1. monoclinic Ga2O3, carbon–sulfur defect pair (CO–SO), charge +1, spin 1/2, on the O site with 3 Ga at a mean 1.91 Å and the O site with 3 Ga at a mean 1.91 Å, about C1 symmetry, nucleus: S with 1 C at 1.75 Å and 2 Ga at 2.23 to 2.35 Å, part of the defect, 1.75 Å from the atom with the most spin: DFT-HSE06 (remark: this charge is never the stable one; the isotropic part lacks core polarization) ³³S principal hyperfine coupling constant of smallest magnitude -11.3 MHz, intermediate-magnitude principal value of the ³³S hyperfine tensor -13.9 MHz, largest-magnitude principal component of A(³³S) 21.0 MHz